First-principles data

formula  space group  system  functional  theoretical min. direct gap [eV]
TiSSe  -  2D form, ΔL/L$_{0}$ = +4% along the in-plane direction orthogonal to a shortest lattice vector, other dimensions clamped  HSE06  0.430
C$_{2}$H$_{12}$Ga$_{2}$N$_{2}$  P2$_{1}$/c, #14  at 1.5 GPa  TASK  6.506
C18H10S2  P21/c  -  DD-PBE0  3.858
Hf2TiS6  C2/m  on the lattice of Hf2TiSe6  r²SCAN+D3(BJ)  0.957